First-principles data

ordered Cd0.5Zn0.5SiP2 in I-4 / r²SCAN shifted to the HSE06 gap / calculated absorption threshold measured from the band-gap energy 0.58 eV / E_onset (direct absorption, α = 10/μm) 3.17 eV / direct absorption coefficient at 589 nm 0.00 per μm / η_max of an ideal 0.5 μm thick solar cell (direct transitions only) 8.3 %
CuBrCl in Cm / r²SCAN+rVV10 shifted to the HSE06 gap / calculated absorption threshold measured from the band-gap energy 0.01 eV / E_onset (direct absorption, α = 10/μm) 2.56 eV / direct absorption coefficient at 589 nm 0.00 per μm / η_max of an ideal 0.5 μm thick solar cell (direct transitions only) 14.4 %
SrAsS3 in P1 / r²SCAN+rVV10 shifted to the HSE06 gap / calculated absorption threshold measured from the band-gap energy 0.11 eV / E_onset (direct absorption, α = 10/μm) 3.17 eV / direct absorption coefficient at 589 nm 0.00 per μm / η_max of an ideal 0.5 μm thick solar cell (direct transitions only) 9.3 %
AsS2 in C2/m / r²SCAN+rVV10 shifted to the HSE06 gap / calculated absorption threshold measured from the band-gap energy 0.33 eV / E_onset (direct absorption, α = 10/μm) 2.30 eV / η_max of an ideal 0.5 μm thick solar cell (direct transitions only) 18.3 %